DFT results

Q: What does PBEsol give for HfCuSi2 (P4/nmm)?
A: The N(E) within ~0.2 eV of EF is 0.405 states/eV per atom.

Q: What does r2SCAN give for a (110) film of Al₂NbRh (film thickness ~8 Å, plane indexed on the ordered lattice)?
A: The N(E) within ~0.2 eV of EF is 0.601 states/eV per atom.